r²SCAN (Freysoldt) run on 4-coordinated vacancy neighboring one dopant atom in La-doped polar HfO2 for Δμ(O) = −3 eV (remark: Fermi level 2 eV below the conduction edge) finished: formation energy = 3.40 eV